stepped Al(100) with a close-packed step and a single Al adatom was studied in r2SCAN+rVV10, where its distance to the closest Al atom at the foot of the step equals 2.71 Å and its absolute Hirshfeld spin moment at the foot of the step equals 0.00 μ_B.
The reaction O-H* + MoO2Cl2 → O-MoO2Cl* + HCl at a full inhibitor layer of trimethoxy(propyl)silane (bound by Si(nPr)(OMe)3 + H* → SiC5H13O2* + CH4O; 1.8 per nm²) on O-terminated TiN(111) with 1 ML O on the sites of the next N layer and H on 1/3 of the O atoms (1.62 nm² cell, gas at 10 Pa) was studied in transition-state theory on optB88-vdW//r2SCAN+rVV10 (remark: not checked against measurements; from a constrained structure, not a true saddle; other bonds change too; the adsorbed precursor is ionized, so this holds only at about one per cell; the products lie above the transition state; with estimated vibrations), where its log10 of the net rate per site in s⁻¹ at 250 °C, for this reaction in the absence of competing ones equals 2.2, its log10 of the net rate per site in s⁻¹ at 400 °C, for this reaction in the absence of competing ones equals 1.6 and its log10 of the net rate per site in s⁻¹ at 550 °C, for this reaction in the absence of competing ones equals 1.2.
Within scalar-relativistic r2SCAN, a two-atom system of uncharged Y and Pt in free space (lowest electronic state found, classical scattering by the repulsive part of the potential, Y striking Pt at rest, by laboratory energy) (remark: not checked against measurements) is found to have a −(1/N)(dE/dx)_n at E = 146 eV of 309 eV Å², a −(1/N)(dE/dx)_n at E = 437 eV of 623 eV Å², a −(1/N)(dE/dx)_n at E = 1456 eV of 1220 eV Å² and a −(1/N)(dE/dx)_n at E = 4367 eV of 2030 eV Å².
A Zn atom (bonded to 4 O at 1.92 to 2.07 Å) in InGaZnO<sub>4</sub> in the amorphous phase (defect-free, quenched sample 3) was studied in r2SCAN with semicore states (remark: such values missed their lab check; a learned potential made the glass), where its ⁶⁷Zn quadrupolar coupling constant C_Q equals -15.3 MHz.
Within HSE, Ti in an interstitial position (Ti<sub>i</sub>) in Si (silicon) (charge +1, spin 3/2, about Td symmetry, nucleus: Ti with 10 Si at 2.47 to 2.77 Å, part of the defect and with the most spin) (remark: not checked against measurements) is found to have a nuclear quadrupole coupling constant C<sub>Q</sub> of ⁴⁷Ti of 0.00 MHz.
Within HSE06 (relaxed in HSE06), nitrogen substituting for oxygen in amorphous indium gallium oxide with In:Ga = 1:2 (at an O site originally bonded to Ga at 1.81 Å, Ga at 1.86 Å, In at 2.06 Å) (remark: a learned potential made the glass; not checked against measurements, and a related check on crystals missed; one site in one model) is found to have a correlation energy U of 0.49 eV.
a lone molybdenum adatom on monolayer WSe<sub>2</sub> was studied in GGA-PBEsol (remark: the same calculation in r2SCAN+rVV10 missed its lab check on metal adatoms), where its E<sub>ads</sub> (vs. isolated atom, negative = bound) equals -0.958 eV.
Within ωB97X-D3(BJ), gaseous YF2 (name: yttrium difluoride) is found to have an Y Hirshfeld charge of 0.72 e, a Hirshfeld charge q(F) per atom of -0.36 e, a Hirshfeld spin population on the Y atom of 0.98 and a spin population (Hirshfeld) of each fluorine atom of 0.01.
the fourth transition state in the aqueous cleavage of the Si-O bond of Si(OH)2F-OSi(OH)3 (a cluster model of SiO2) by water (3 further explicit waters, in pure water, associative path; at this point: Si-O breaks) was studied in B3LYP-D4/C-PCM, where its Si–O distance to the leaving group equals 2.246 Å and its absolute value of the imaginary frequency equals 137 1/cm.
Within r2SCAN on PBEsol geometries, Lu randomly substituted for Al in cubic Al<sub>3</sub>Lu (Pm-3m) (5.8 per 100 lattice sites, or 8% of the Al sites) is found to have a g(E<sub>F</sub>), electronic density of states per atom at the Fermi level of 0.40 states/(eV atom).
The reaction O-[C4H12NSi]* + Hf(MeCp)2Me2 → O-Hf(MeCp)2Me* + [C4H12NSi]Me (Hf(MeCp)2Me2 = dimethylbis(methylcyclopentadienyl)hafnium) at a full inhibitor layer of bis(dimethylamino)dimethylsilane (bound by SiMe2(NMe2)2 + H* → SiC4H12N* + C2H7N; 1.7 per nm²), less one molecule per cell, on amorphous HfO<sub>2</sub> with 6.7 OH per 100 Å² of surface (1.19 nm² cell) was studied in optB88-vdW//r2SCAN+rVV10 (remark: not checked against measurements; an unconfirmed saddle; one patch of a glass that a learned potential made; other bonds change too), where its E<sub>TS</sub> − E(separated reactants) equals 1.39 eV and its activation energy from the adsorbed state equals 2.95 eV.
Within ωB97X-D3(BJ), gaseous SiH2Ph⁻ (singlet, anion of: dihydrido(phenyl)silicon) is found to have a vibrational zero-point energy of 2.855 eV.